First-principles data

cubic InP [F-43m], N–Si defect pair (N_P–Si_In), charge +1, C3v symmetry | HSE06 at r2SCAN's lattice | N–Si bond length at the defect (64-site supercell, single k-point): 1.792 Å
zinc-blende GaP, N–Si defect pair (N_P–Si_Ga), charge -1, Cs symmetry | RPBE at r2SCAN's lattice | N–Si bond length at the defect (64-site supercell, single k-point): 1.743 Å